Calculated properties

W_Cd in zinc blende cadmium telluride [F-43m, #216] (lowest formation energy configuration for each q) was studied in DD-r²SCAN (remark: not checked against measurements), where its diagonal component of the isotropic elastic dipole tensor, P_11 = P_22 = P_33 (charge state +2, E_F at VBM, positive for lattice expansion) equals 1.8 eV.
Within RPBE, Re_Ta in rock salt tantalum monocarbide (remark: not checked against measurements) is found to have an elastic dipole P, with P_ij = P δ_ij (positive for expansion of the host) of -4.0 eV.
Sc_Ga in 3C-gallium(III) phosphide (lowest formation energy configuration for each q) was studied in DD-r²SCAN (remark: not checked against measurements), where its isotropic elastic dipole in charge state 0 (positive for lattice expansion) equals 6.7 eV.